Calculated properties

formula  case  theory  remark  segregation energy from the same sort of site in bulk CuAl2 (negative if bound) (most stable site) [eV]
θ-CuAl2 (112)[1-10] symmetric tilt grain boundary with Mo replacing Cu  1.21 at/nm² of solute  GGA-PBEsol  not checked against measurements; may include another fault beside the boundary; a lower structure may exist  -0.96